DFT results

| Compound | Symmetry | Case | Functional | Remark | Result |
|---|---|---|---|---|---|
| RuNi₂Cu | R3m, No. 160 | (11-20) face, 3.8 Å thick layer | r2SCAN meta-GGA | - | mean distance to the nearest neighbour 2.371 Å; distance between the film's outermost nuclei 2.427 Å; shortest distance between two atoms 2.256 Å |
| Ta₅NbMo₆ | Immm, No. 71 | (001) face, 13.5 Å thick layer | r2SCAN meta-GGA | - | mean distance to the nearest neighbour 2.744 Å; distance between the film's outermost nuclei 11.31 Å; shortest distance between two atoms 2.702 Å |
| YWN₃ | Pmc2₁, No. 26 | (010) face, 5.9 Å thick layer | HSE06 hybrid DFT | - | mean distance to the nearest neighbour 1.929 Å; distance between the film's outermost nuclei 4.670 Å; shortest distance between two atoms 1.780 Å |
| FeZn | P4/mmm, No. 123 | (110) face, 5.4 Å thick layer | r2SCAN meta-GGA | - | mean distance to the nearest neighbour 2.519 Å; distance between the film's outermost nuclei 3.735 Å; shortest distance between two atoms 2.456 Å |
| Y6MnAs2 | P-62m | (10-10) surface, 6.7 Å film | r2SCAN meta-GGA | - | mean distance to the nearest neighbour 2.925 Å; distance between the film's outermost nuclei 5.336 Å; shortest distance between two atoms 2.876 Å |
| Ba₂Ag₆As₅ | I4/mmm, No. 139 | (101) face, 8.9 Å thick layer | DFT (PBEsol) | - | mean distance to the nearest neighbour 2.695 Å; distance between the film's outermost nuclei 8.548 Å; shortest distance between two atoms 2.482 Å |
| Sr3InO | P63/mmc | (10-10) surface, 12.6 Å film | r2SCAN meta-GGA | - | mean distance to the nearest neighbour 2.744 Å; distance between the film's outermost nuclei 10.44 Å; shortest distance between two atoms 2.524 Å |
| Co₆Pd | R-3m, No. 166 | (11-20) face, 3.8 Å thick layer | DFT (PBEsol) | - | mean distance to the nearest neighbour 2.314 Å; distance between the film's outermost nuclei 2.820 Å; shortest distance between two atoms 2.203 Å |
| Hf₃Fe | Cmcm, No. 63 | - | r2SCAN meta-GGA | doubtful | mean distance to the nearest neighbour 2.554 Å; lattice constant b 10.82 Å |
| YAu | Cmcm | (100) surface, 11.1 Å film | r2SCAN meta-GGA | - | mean distance to the nearest neighbour 2.964 Å; distance between the film's outermost nuclei 9.274 Å; shortest distance between two atoms 2.896 Å |
| HfZr₂N | Immm, No. 71 | (010) face, 8.8 Å thick layer | r2SCAN meta-GGA | - | mean distance to the nearest neighbour 2.207 Å; distance between the film's outermost nuclei 6.880 Å; shortest distance between two atoms 2.084 Å |
| Hf₄AuGaN₂ | P-6m2, No. 187 | (11-20) face, 6.4 Å thick layer | r2SCAN meta-GGA | - | mean distance to the nearest neighbour 2.271 Å; distance between the film's outermost nuclei 5.028 Å; shortest distance between two atoms 2.051 Å |
| CuPS | Pnma, No. 62 | (010) face, 5.3 Å thick layer | r2SCAN meta-GGA | - | mean distance to the nearest neighbour 2.118 Å; distance between the film's outermost nuclei 3.992 Å; shortest distance between two atoms 2.070 Å |
| Pd₂In₃ | - | slab model of the (100) surface, ~11 Å thick, outermost In replaced by Sn | DFT (PBEsol) | - | mean distance to the nearest neighbour 2.701 Å; height between the outermost atoms 9.670 Å; distance from a replaced site to the nearest atom of the rest of the film 2.756 Å |
| CrCo₅Al₄ | P4/mmm, No. 123 | (101) face, 11.1 Å thick layer | DFT (PBEsol) | - | mean distance to the nearest neighbour 2.394 Å; distance between the film's outermost nuclei 10.37 Å; shortest distance between two atoms 2.252 Å |
| Sc₃SiN | P4/mbm, No. 127 | (100) face, 12.1 Å thick layer | r2SCAN meta-GGA | - | mean distance to the nearest neighbour 2.281 Å; distance between the film's outermost nuclei 11.41 Å; shortest distance between two atoms 2.041 Å |